- CoNi (space group P-6m2, #187): WC average DOS within approximately ±0.4 eV of the Fermi level 1.065 states/eV per atom, spin polarization around the Fermi energy -70.59 %, largest single-site spin moment (m_max) 1.771 μ_B [expt.: CoNi (Fm-3m): ordered moment = 1.8 μB (for Co, neutron diffraction)]
- HfMoN2 (space group P-6m2, #187), substitutional tungsten on the hafnium site, 25% W: optB88-vdW average DOS within approximately ±0.4 eV of the Fermi level 0.450 states/eV per atom
- Ba8Sb5Te (space group I-4, #82): GGA-PBEsol average DOS within approximately ±0.4 eV of the Fermi level 0.721 states/eV per atom
- Ti2MnIr2CuGa2 (space group P-4m2, #115), substitutional tin on the gallium site, 1 in 8: GGA-PBEsol average DOS within approximately ±0.4 eV of the Fermi level 0.374 states/eV per atom
- LaHfNbN3 (space group P21/m, #11): HSE03 average DOS within approximately ±0.4 eV of the Fermi level 0.269 states/eV per atom
- RhPdO2 (space group R-3m, #166): GGA-PBEsol average DOS within approximately ±0.4 eV of the Fermi level 0.273 states/eV per atom
- Ta4Cr3 (space group Cmmm): r2SCAN+SOC average DOS within approximately ±0.4 eV of the Fermi level 0.777 states/eV per atom
- TiNb2Ga3 (space group P2/m): HSE average DOS within approximately ±0.4 eV of the Fermi level 0.348 states/eV per atom